formula  space group  system  functional  remark  result
Ir(111), with a quarter layer of O in fcc hollows (2×2)  -  Cl atom (bonded to Ir of the surface) of reacted HCl (split into Cl (on Ir) and H (on Ir)), coverage 0.98 per nm²  r²SCAN+rVV10  other products may be lower  r(Cl_ads–Ir_surf) 2.29 Å; perpendicular height above the outermost heavy atom of the adsorbate-free substrate 1.1 Å
the gas-phase dissociation SiEt(OMe)2 → SiEt(OMe) + OCH3  -  -  PBE0-D3(BJ)//ωB97X-D3(BJ)  not checked against measurements  dissociation energy at 0 K 3.31 eV
clean (100) surface of TiN  -  reaction MoOCl4 → MoOCl3* + Cl* at a full inhibitor layer of butanethiol (bound by BuSH → C4H9S* + ½ H2; 5.6 per nm²), supercell area 1.78 nm², p_gas = 10 Pa  transition-state theory on rev-vdW-DF2//r²SCAN+rVV10  not checked against measurements; from a constrained structure, not a true saddle; its electronic state is in doubt; the adsorbed precursor is ionized, so this holds only at about one per cell; the inhibitors move aside, over an unknown barrier; the reference layer relaxed to a lower form; with estimated vibrations  base-10 logarithm of the unimolecular rate constant from the adsorbed state in s⁻¹ at 400 °C -9.5
Rh(211) slab with a SiCl adsorbate layer  -  slab area 1.07 × 10⁻¹⁴ cm² per cell  RPBE//rev-vdW-DF2  the surface itself rearranges; at best metastable in rev-vdW-DF2; a forced packing, past saturation  mean formation energy per adsorbate at 13.1 per nm², referenced to SiH4(g), HCl(g) and H2(g) -1.05 eV
Si(CH3)2(N(C(CH3)(NCH(CH3)2))(CH(CH3)2)) adsorbed on Cu(111)  -  -  optB88-vdW//rev-vdW-DF2  the same calculation in rev-vdW-DF2 missed its lab check  E_f (vs. CH4(g), NH3(g), SiH4(g), H2(g)) 5.55 eV
clean Mo(110)  -  band of the S-C stretch of CH2 bonded to C and S (mixed with the skeletal bend at Mo bonded to 10 Mo and S; one mode per cell) at the reacting site after the step EtSH → SEt* + H* (EtSH dissociates at a bond to H), computational cell 1.1 nm² in area  rev-vdW-DF2  the product may have lower forms  mean length of the bonds involved in the stretch 1.862 Å
gas-phase dissociative ionization e⁻ + SiEt3 → SiEt2⁺ + C2H5 + 2 e⁻  -  -  CCSD(T)//ωB97X-D3(BJ)  not checked against measurements  thermochemical threshold at 0 K 10.14 eV
one Ni atom on free-standing monolayer 1H-MoS2 with a 21.8° tilt boundary of pentagons and heptagons, with S-S bonds  -  -  rev-vdW-DF2 on r²SCAN+rVV10 geometries  not checked against measurements; leaving the opening costs more  through-sheet diffusion barrier from the deepest site 1.27 eV
bare Ru(0001)  -  tetrakis(dimethylamido)hafnium adsorbed on a full inhibitor layer of butanethiol (bound by BuSH → C4H9S* + ½ H2; 5.7 per nm²), less one molecule per cell,, 1.57 nm² cell  r²SCAN+rVV10  -  shortest C–H distance between the molecule and an inhibitor (C in the molecule, H in the inhibitor) 2.53 Å; height of the precursor's Hf relative to the undisturbed layer's topmost non-H atom 2.7 Å; Bader net charge of the adsorbate 0.02 e
hydrogenated a-SiCN containing 39 atom % H (Si36N22C28H54 supercell)  -  reaction Si-C + HCl → Si-Cl + H-C of one molecule with one Si-C bond, Si–C 1.91 Å, one bond taken as typical, target Si linked to 1 N and 3 C, outgoing C linked to 4 Si at 99°/102°/108° to the bond  r²SCAN+rVV10  this method missed its lab check on reaction energies; the glass is a bond-switching model; the molecule splits at another bond first  energy change on reaction, starting from the free gas and the gas-free glass (negative when favoured) 0.33 eV
2H-molybdenum(IV) sulfide  -  Mo-site Ce  G0W0 from r²SCAN + r²SCAN+rVV10 relaxation energies  not converged with the cell's size; less sure for a partly filled d or f shell; a lower state may be missing; not checked against measurements  (0/−1) charge transition level above the VBM 0.31 eV
[Ni(C4H5O6)(H2O)4]+ in aqueous media  -  octahedral, triplet, ligand bound by 1 alcohol OH and 1 carboxyl O, protonated at alcohol O, carboxyl O and coordinated alcohol O; ligand, in any protonation state: L-tartrate  B3LYP-D4/C-PCM with 12 explicit outer waters  -  mean bond length from Ni to the ligand's alcohol OH 2.070 Å; Ni–O(ligand carboxyl) bond distance (mean) 2.071 Å; average Ni–Ow bond distance 2.095 Å; number of H-bonds donated to outer-shell waters 9; nHB accepted from outer-shell waters 4
Al-terminated θ-CuAl2(001) surface with one Al atom at 4.7 Å depth replaced by Cl  -  -  rev-vdW-DF2  -  vertical offset of Cl above the highest atoms of the clean substrate -4.20 Å; Cl offset from the lattice site 0.78 Å; Cl–Al nearest-neighbour distance 2.39 Å; Cl–Cu nearest-neighbour distance 2.77 Å; Bader effective charge of Cl -0.95 e; largest shift in a host atom's position 0.25 Å
molybdenum phosphide  P-6m2  freestanding 1.75-nm-thick (0001)-oriented thin film, 11 atomic layers, Mo-terminated on both sides, ordered O adlayer of 5.5 atoms/nm² on the top surface, T = 300 K, transport along [1-100]  RPBE on rescaled r²SCAN geometries  not checked against measurements  width-normalized ballistic conductance at ΔEF = -0.2 eV 12.3 G₀/nm; width-normalized ballistic conductance at ΔEF = -0.1 eV 12.3 G₀/nm; width-normalized ballistic conductance at ΔEF = +0.1 eV 12.0 G₀/nm; width-normalized ballistic conductance at ΔEF = +0.2 eV 12.1 G₀/nm
zinc-blende boron phosphide  F-43m  Mg in an interstitial position, q = +2, defect density 1×10²⁰ cm⁻³, RTA at 300 K, without phonon-carrier scattering  PBEsol (partly with r²SCAN force constants) + T-matrix and Boltzmann transport  the same calculation in r2SCAN missed its lab check on dopants that give free carriers; from a small supercell, whose images affect the defect strongly  ν at 50% cumulative κL 3.7 THz; MFP below which phonons contribute 50% of the lattice thermal conductivity 880 nm
hexafluoroacetylacetone (enol) adsorbed on Si(111), with one H on each top Si atom  -  associative (non-dissociative) adsorption at 0.87 nm⁻²  RPBE-D3//r²SCAN+rVV10  not checked against measurements; at best metastable, as a reacted form is lower in r2SCAN+rVV10  E_slab+ads − E_slab − E_ads,free -0.29 eV
antipolar orthorhombic (Pbca) HfO2 with Al on 6.25% of the cation sites and compensating vacancies on 1.56% of the O sites, with the dopants filling adjacent cation planes in turn, normal to the polar phase's c axis  -  σ = 0, Hf30Al2O63 supercell  PBEsol  not checked against measurements  shortest cell edge in the pseudocubic setting 4.978 Å; pseudocubic lattice parameter bpc, with apc ≤ bpc ≤ cpc 5.032 Å; largest of the three pseudocubic cell lengths 5.189 Å
amorphous InGaZnO4 (cooled at 3 K/ps)  -  O atom (bonded to 1 In, 1 Ga and 1 Zn; 3.88 Å from the defect) at an O vacancy (charge 0; the missing O was bonded to 2 In and 1 Zn; nearest metals Zn at 1.6 Å, In at 1.9 Å, In at 1.9 Å, Ga at 3.3 Å and Zn at 3.6 Å)  r2SCAN  not checked against measurements; a learned potential made the glass; with the core hole its sign may differ  O 1s BE shift (initial state only) vs. mean O BE of the defect-free film 0.35 eV; initial-state O 1s core-level binding energy shift relative to the same atom in the defect-free structure -0.07 eV
ZnO  P63mc  I on O's site at the I2 stacking fault on (0001), charge +1  r2SCAN  -  iodine Bader net charge at the nearest site to the fault plane -0.39 e; distance between iodine and its closest atom, for I on the site nearest the fault plane 2.566 Å; net atomic charge of I from Bader analysis, far from the fault -0.40 e; I nearest-neighbour distance far from the fault plane 2.573 Å
oxidative reaction of H2O2 with the Si–H bond of Si(GeH3)(SiH3)(OH)–H (a molecular model of SiGe) in aqueous medium  -  3 extra explicit H2O, [etchant] = 1 M, multistep oxidation pathway  PBE0-D3(BJ)/SMD//B3LYP-D4  this method missed its lab check  G_rel of the reactant complex (RC) at 25 °C, with the infinitely separated reactants set to zero 17.8 kJ mol⁻¹; free energy of the adduct intermediate relative to the isolated reactants at 25 °C 72.8 kJ mol⁻¹; Gibbs energy at 25 °C of the second activated complex (formation of H–O, scission of Si–H and O–O, transfer of hydrogen) taking the separated reactants as zero 107.0 kJ mol⁻¹; relative Gibbs energy of the post-reaction complex (25 °C, separated reactants as zero) -418.1 kJ mol⁻¹
an antiparallel bilayer of ZrSe2 sliding from AbC AcB to AbC BaC stacking  -  under a vertical pressure of 8 GPa, sites lettered from the bottom, anions in capitals  r²SCAN+rVV10  not checked against measurements  shear domain wall energy (Frenkel-Kontorova model) 1.365 eV/nm; tensile domain wall energy γDW from the Frenkel-Kontorova model 2.144 eV/nm; tensile DW width (FK model) 3.35 nm
Ga-Zn-O in the amorphous phase (Ga:Zn at. ratio 5:1)  -  O vacancy holding one H (charge 0; as H on metal; the missing O was bonded to 3 Ga; nearest metals Ga at 1.7 Å, Ga at 1.8 Å, Ga at 2.4 Å, Ga at 3.4 Å and Ga at 3.7 Å)  HSE06  not checked against measurements; a learned potential made the glass  ΔE vs. the mean of the q+1 and q−1 charge states (state q never stable if ΔE > 0) 0.89 eV
gaseous TiI3  -  name: titanium triiodide  binary-encounter-Bethe (BEB) theory on Hartree-Fock orbitals with an ωB97M-V threshold  not checked against measurements; its ionization threshold is unsure; Hartree-Fock's electronic state may differ from DFT's  total EI cross section (10 eV) 0.182 Å²; total EI cross section (12 eV) 1.50 Å²; total EI cross section (15 eV) 5.33 Å²; total EI cross section (20 eV) 10.2 Å²; total EI cross section (30 eV) 15.4 Å²; total EI cross section (50 eV) 18.2 Å²
niobium(IV) carbide  Fm-3m  anion-plane coherent twin interface on (111)  r2SCAN  rough  expansion normal to the fault plane 0.16 Å
free-standing ZrO2 slab (parent phase: polar orthorhombic Pca21, orientation: (010), cation layers: 6)  -  polar axis: c, biaxial strain: -3%, adsorbates: none  r²SCAN+rVV10  not checked against measurements  bond length averaged over cation layer 1 counting inward from the surface with the higher vacuum level E_vac 2.051 Å; bond length averaged over cation layer 2 counting inward from the surface with the higher vacuum level E_vac 2.096 Å; bond length averaged over cation layer 3 counting inward from the surface with the higher vacuum level E_vac 2.141 Å; bond length averaged over cation layer 4 counting inward from the surface with the higher vacuum level E_vac 2.133 Å; bond length averaged over cation layer 5 counting inward from the surface with the higher vacuum level E_vac 2.101 Å; bond length averaged over cation layer 6 counting inward from the surface with the higher vacuum level E_vac 2.064 Å
Ce-doped polar orthorhombic ZrO2 (Pca2₁) with Ce on 6.25% of cation sites  -  ε = -3% (biaxial), (111) film, Zr30Ce2O64 SQS supercell, uniform P reversal, spacer and polar layers trading places  r²SCAN+rVV10  not checked against measurements; the path passes a structure below both polar states  activation barrier for ferroelectric switching 10.9 meV per formula unit
amorphous-phase Al2O3  -  reaction Al-O + CH3OH → Al-OCH3 + H-O of one molecule with one Al-O bond, averaged over 2 representative bonds  PBE0-D3(BJ) on r²SCAN+rVV10 geometries  barely checked against measurements; a learned potential made the glass; probably about 0.2 eV too low, to judge by coupled cluster on molecules; the search is unsure in glasses with a metal; many such bonds gave no path; the molecule may have easier ways to react; at some sites the attacked bond doesn't fully break; a higher saddle may lie on the way; at some sites it includes a lasting rearrangement of the glass  E(TS) − E(free molecule) − E(empty glass) 4.60 eV
otherwise H-covered Si(001)-2×1  -  reaction SiH3Cl(g) → SiH3* + Cl* (dissociative adsorption) at neighbouring atoms of two dimers in one row (bare Ge and bare Ge), 2.36 nm² cell  RPBE//r²SCAN+rVV10  not checked against measurements  ΔE_ads before reaction (negative if bound) 0.06 eV; energy of the product relative to the separated reactants -1.33 eV
wurtzite-type AlN with lanthanum on 16.7% of the cation sites, filling adjoining basal planes sequentially  -  σ = 0, Al40La8N48 supercell  HSE06 on r²SCAN+rVV10 geometries  this method missed its lab check  calculated energy band gap (counting any defect levels) 2.70 eV
the gas-phase ion-pair formation e⁻ + Al(iBu)Cl2 → AlCl2⁻ + iBu⁺ (rearranged) + e⁻  -  -  CCSD(T)//ωB97X-D3(BJ)  not checked against measurements  thermochemical threshold at 0 K 7.68 eV
Si-terminated PtSi(011) with one Pt atom 1.0 Å below the surface replaced by O  -  off-site relaxation of O, indices for a cell with b < a < c  r²SCAN+rVV10 on rescaled rev-vdW-DF2 geometries  the same calculation in rev-vdW-DF2 missed its lab check on pure metals  O_Pt defect formation energy with chemical potentials from gas-phase H2O minus H2 for O and the elemental solid for Pt 0.42 eV; segregation energy E_seg with respect to the same type of site at a depth of 4.0 Å (negative if this site is favoured) -0.76 eV
gaseous Al(vinyl)2  -  name: divinylaluminium  ωB97X-D3(BJ)  -  zero-point energy 2.278 eV